## the aqueous cleavage of the Al-O bond of Al(OH)2(H2O)-OSi(OH)3 (a cluster model of a silicate of Al) by HF, 3 further explicit waters, etchant at 1 mol/L, a path on which the metal first binds the new group
PBE0-D3(BJ)/SMD//B3LYP-D4 results
remark: this method missed its lab check; the change with temperature is unreliable; the metal has fewer neighbors than in many solids, so may react far more easily than its film; the metal may hold too few waters; ωB97M-V's barriers on metals are below measured ones; forms with a further bridge, which can be much lower, were left out
base-10 logarithm of the per-bond Eyring rate in s⁻¹ at 80 °C and an etchant concentration of 1 mol L⁻¹: 6.5

## the aqueous cleavage of the Si-N bond of SiF3-NHSiH3 (a cluster model of silicon nitride) by water, 4 further explicit waters, in pure water, associative path
DLPNO-CCSD(T)/CBS//B3LYP-D4 plus ωB97M-V/SMD solvation results
remark: this method missed its lab check; the change with temperature is unreliable; rough, as its top isn't a saddle; ωB97M-V's Si-N barriers are far below those from measured etch rates
log₁₀(k_TST/s⁻¹) per bond (pure H₂O, 80 °C): 7.0
log₁₀(k_TST/s⁻¹) per bond (pure H₂O, 160 °C): 6.5

## Zr–O bond cleavage in Zr(OH)3-OZr(OH)3 (a cluster model of ZrO2) by H3PO4 in aqueous solution, pathway with the entering group first bound to the metal, at 1 M etchant with 3 more explicit waters
ωB97M-V/C-PCM//B3LYP-D4 results
remark: this method missed its lab check; the change with temperature is unreliable; the metal has fewer neighbors than in many solids, so may react far more easily than its film; the metal may hold too few waters; ωB97M-V's barriers on metals are below measured ones; forms with a further bridge, which can be much lower, were left out
base-10 logarithm of the per-bond Eyring rate in s⁻¹ at 80 °C and an etchant concentration of 1 mol L⁻¹: 4.2
base-10 logarithm of the per-bond Eyring rate in s⁻¹ at 160 °C and an etchant concentration of 1 mol L⁻¹: 5.6

## aqueous-phase Ge–O bond scission by HF + H3O⁺ in the SiGe model cluster GeH(SiH3)2-OH, associative reaction path, 1 M etchant as a preformed complex, 3 added explicit waters
LC-ωPBE-D3(BJ)/SMD//B3LYP-D4 results
remark: this method missed its lab check; the change with temperature is unreliable; rough, as its top isn't a saddle
log10 k (Eyring, per bond, k in s⁻¹, 80 °C, 1 M preassociated etchant): 9.4

## Si–O bond cleavage in SiF3-OHf(OH)3 (hafnium silicate cluster model) by HF in aqueous solution, with 3 extra explicit water molecules and 1 M etchant, via an associative route
r²SCAN-D4/SMD//B3LYP-D4 results
remark: this method missed its lab check; the change with temperature is unreliable; the metal has fewer neighbors than in many solids, so may react far more easily than its film; the metal may hold too few waters; forms with a further bridge, which can be much lower, were left out
base-10 logarithm of the per-bond Eyring rate in s⁻¹ at 80 °C and an etchant concentration of 1 mol L⁻¹: 7.2

## the aqueous cleavage of the Si-O bond of Si(OH)3-OB(OH)2 (a cluster model of borosilicate glass) by OH⁻ with N(CH3)4⁺, 3 further explicit waters, etchant at 1 mol/L, its parts already together, associative path
LC-ωPBE-D3(BJ)/SMD//B3LYP-D4 results
remark: this method missed its lab check; the change with temperature is unreliable
log10 k (Eyring, per bond, k in s⁻¹, 80 °C, 1 M preassociated etchant): 4.2

## aqueous cleavage of the Si-H bond of SiH(NH2)2-H (a cluster model of hydrogen-rich nitride or polysilazane) by water, 3 additional explicit water molecules, pure water, associative mechanism
DLPNO-CCSD(T)/CBS//B3LYP-D4 plus ωB97M-V/SMD solvation results
remark: this method missed its lab check; the change with temperature is unreliable; another path, with a much lower barrier, may be taken instead
log₁₀(k_TST/s⁻¹) per bond (pure H₂O, 80 °C): -0.1
log₁₀(k_TST/s⁻¹) per bond (pure H₂O, 160 °C): 0.9

## water-induced Si–C bond rupture facilitated by aqueous NH3 in the organosilicate low-k model compound Si(OSiH3)(OH)2-CH3, with 3 extra explicit water molecules and 1 M etchant, via an associative route
r²SCAN-D4/SMD//B3LYP-D4 results
remark: this method missed its lab check; the change with temperature is unreliable
base-10 logarithm of the per-bond Eyring rate in s⁻¹ at 80 °C and an etchant concentration of 1 mol L⁻¹: -9.6

## the aqueous cleavage of the Si-H bond of SiH2(GeH3)-H (a cluster model of SiGe) by HF2⁻ with NH4⁺, 3 further explicit waters, etchant at 1 mol/L, its parts already together, associative path
PBE0-D3(BJ)/SMD//B3LYP-D4 results
remark: this method missed its lab check; the change with temperature is unreliable
log10 k (Eyring, per bond, k in s⁻¹, 80 °C, 1 M preassociated etchant): 0.5

## aqueous oxidation of the Si-P bond of SiH2(OH)-PH2 (a cluster model of phosphorus-doped silicon) by H2SO5, multi-step oxidation pathway, 3 extra explicit waters, 1 mol L⁻¹ pre-associated etchant
PBE0-D3(BJ)/SMD//B3LYP-D4 results
remark: this method missed its lab check; the change with temperature is unreliable; B3LYP-D4 and ωB97M-V disagree, so the saddle may be misplaced
log10 k (Eyring, per bond, k in s⁻¹, 80 °C, 1 M preassociated etchant): 1.8
log10 k (Eyring, per bond, k in s⁻¹, 130 °C, 1 M preassociated etchant): 2.1

## the aqueous cleavage of the Si-Si bond of Si(OH)3-SiH2CH3 (a cluster model of carbon-doped silicon) by HF2⁻, 3 further explicit waters, etchant at 1 mol/L, associative path
r²SCAN-D4/SMD//B3LYP-D4 results
remark: this method missed its lab check; the change with temperature is unreliable
base-10 logarithm of the per-bond Eyring rate in s⁻¹ at 80 °C and an etchant concentration of 1 mol L⁻¹: -0.9

## NH3-mediated Ta–O bond hydrolysis in TaO(OH)2–OTaO(OH)2 (Ta2O5 cluster model) in water, 1 M etchant, +3 explicit H2O, hydrolytic cleavage
LC-ωPBE-D3(BJ)/SMD//B3LYP-D4 results
remark: this method missed its lab check; the change with temperature is unreliable; rough, as its top isn't a saddle; the metal has fewer neighbors than in many solids, so may react far more easily than its film; the metal may hold too few waters; ωB97M-V's barriers on metals are below measured ones; forms with a further bridge, which can be much lower, were left out
base-10 logarithm of the per-bond Eyring rate in s⁻¹ at 80 °C and an etchant concentration of 1 mol L⁻¹: 3.0

## the aqueous oxidation of the Si-Si bond of Si(OH)3-Si(GeH3)3 (a cluster model of SiGe) by peracetic acid, 3 further explicit waters, etchant at 1 mol/L, multistep oxidation
ωB97M-V/C-PCM//B3LYP-D4 results
remark: this method missed its lab check; the change with temperature is unreliable
base-10 logarithm of the per-bond Eyring rate in s⁻¹ at 80 °C and an etchant concentration of 1 mol L⁻¹: -1.8

## Si-N cleavage reaction in the SiN_x wet etch by aqueous HF (model cluster Si(NHSiH3)2(NH2)-NHSiH3), with 3 extra explicit water molecules and 1 M etchant, via an associative route
LC-ωPBE-D3(BJ)/SMD//B3LYP-D4 results
remark: this method missed its lab check; the change with temperature is unreliable; probably overstates the barrier, as another protonated group would leave first; ωB97M-V's Si-N barriers are far below those from measured etch rates
base-10 logarithm of the per-bond Eyring rate in s⁻¹ at 80 °C and an etchant concentration of 1 mol L⁻¹: 2.4

## the aqueous cleavage of the Si-O bond of Si(OSiH3)F2-OSiH3 (a cluster model of SiO2) by OH⁻, 1 further explicit water, etchant at 1 mol/L, associative path
ωB97M-V/C-PCM//B3LYP-D4 results
remark: this method missed its lab check; the change with temperature is unreliable; with so few waters the barrier may be far off
base-10 logarithm of the per-bond Eyring rate in s⁻¹ at 80 °C and an etchant concentration of 1 mol L⁻¹: 3.4

## aqueous cleavage of the Si-O bond of Si(C(CH3)3)(CH3)2-OSiH3 (a cluster model of a silylated oxide or low-k film) by water, direct pathway with no adduct intermediate, in pure water, 3 extra water molecules treated explicitly
LC-ωPBE-D3(BJ)/SMD//B3LYP-D4 results
remark: this method missed its lab check; the change with temperature is unreliable
log₁₀(k_TST/s⁻¹) per bond (pure H₂O, 80 °C): -12.8
log₁₀(k_TST/s⁻¹) per bond (pure H₂O, 160 °C): -9.7

## aqueous cleavage of the Zn-O bond of Zn(OH)(H2O)2-OIn(OH)2(H2O) (a cluster model of an oxide of In, Ga, Zn or Sn, such as IGZO or ITO) by H2O2 (keeping its O-O bond), pathway with the entering group first bound to the metal, at 1 M etchant with 3 more explicit waters
LC-ωPBE-D3(BJ)/SMD//B3LYP-D4 results
remark: this method missed its lab check; the change with temperature is unreliable; the metal has fewer neighbors than in many solids, so may react far more easily than its film; the metal may hold too few waters; ωB97M-V's barriers on metals are below measured ones; forms with a further bridge, which can be much lower, were left out
base-10 logarithm of the per-bond Eyring rate in s⁻¹ at 80 °C and an etchant concentration of 1 mol L⁻¹: 6.9

## the aqueous oxidation of the Ge-Si bond of GeH2(SiH3)-SiH3 (a cluster model of SiGe) by HO2⁻, 4 further explicit waters, etchant at 1 mol/L, multistep oxidation
ωB97M-V/C-PCM//B3LYP-D4 results
remark: this method missed its lab check; the change with temperature is unreliable; ωB97M-V's barriers for Ge and SiGe are far above those from measured etch rates
base-10 logarithm of the per-bond Eyring rate in s⁻¹ at 80 °C and an etchant concentration of 1 mol L⁻¹: 6.1

## the aqueous cleavage of the Si-Si bond of Si(OH)3-SiH(SiH3)2 (a cluster model of silicon) by HF, 3 further explicit waters, etchant at 1 mol/L, associative path
PBE0-D3(BJ)/SMD//B3LYP-D4 results
remark: this method missed its lab check; the change with temperature is unreliable
base-10 logarithm of the per-bond Eyring rate in s⁻¹ at 80 °C and an etchant concentration of 1 mol L⁻¹: 2.3

## the aqueous cleavage of the Si-N bond of SiF3-NHSiH3 (a cluster model of silicon nitride) by HF, 6 further explicit waters, etchant at 1 mol/L, associative path
ωB97M-V/C-PCM//B3LYP-D4 results
remark: this method missed its lab check; the change with temperature is unreliable; ωB97M-V's Si-N barriers are far below those from measured etch rates
base-10 logarithm of the per-bond Eyring rate in s⁻¹ at 80 °C and an etchant concentration of 1 mol L⁻¹: 4.1

## aqueous cleavage of the Si-O bond of Si(OH)3-OSO2OH (a cluster model of SiO2 in sulfuric acid) by OH⁻ with N(CH3)4⁺, associative reaction path, 1 M etchant as a preformed complex, 3 added explicit waters
r²SCAN-D4/SMD//B3LYP-D4 results
remark: this method missed its lab check; the change with temperature is unreliable; rough, as its top isn't a saddle
log10 k (Eyring, per bond, k in s⁻¹, 80 °C, 1 M preassociated etchant): 6.3

## aqueous Ti-O scission with F⁻ as the etching species (Ti(OH)F2-OTi(OH)3 cluster for TiO2), pathway with the entering group first bound to the metal, at 1 M etchant with 3 more explicit waters
LC-ωPBE-D3(BJ)/SMD//B3LYP-D4 results
remark: this method missed its lab check; the change with temperature is unreliable; the metal has fewer neighbors than in many solids, so may react far more easily than its film; the metal may hold too few waters; ωB97M-V's barriers on metals are below measured ones; forms with a further bridge, which can be much lower, were left out
base-10 logarithm of the per-bond Eyring rate in s⁻¹ at 80 °C and an etchant concentration of 1 mol L⁻¹: 7.1

## 2HF-mediated cleavage of the Si–N bond in the SiO_xN_y cluster Si(OSiH3)3–NHSiH3 in aqueous solution, associative reaction path, 1 M etchant as a preformed complex, 3 added explicit waters
ωB97M-V/C-PCM//B3LYP-D4 results
remark: this method missed its lab check; the change with temperature is unreliable; ωB97M-V's Si-N barriers are far below those from measured etch rates
log10 k (Eyring, per bond, k in s⁻¹, 80 °C, 1 M preassociated etchant): 3.4

## aqueous cleavage of the Ge-Ge bond of Ge(OGeH3)(GeH3)2-GeH3 (a cluster model of germanium under its native oxide) by water, 3 additional explicit water molecules, pure water, associative mechanism
LC-ωPBE-D3(BJ)/SMD//B3LYP-D4 results
remark: this method missed its lab check; the change with temperature is unreliable; ωB97M-V's barriers for Ge and SiGe are far above those from measured etch rates
log₁₀(k_TST/s⁻¹) per bond (pure H₂O, 80 °C): -11.7
log₁₀(k_TST/s⁻¹) per bond (pure H₂O, 160 °C): -8.8

## Si-N cleavage reaction in the SiN_x wet etch by aqueous HF (model cluster Si(OH)3-NH2), no extra explicit waters, [etchant] = 1 mol/L, by an associative mechanism
r²SCAN-D4/SMD//B3LYP-D4 results
remark: this method missed its lab check; the change with temperature is unreliable; ωB97M-V's Si-N barriers are far below those from measured etch rates
base-10 logarithm of the per-bond Eyring rate in s⁻¹ at 80 °C and an etchant concentration of 1 mol L⁻¹: 9.7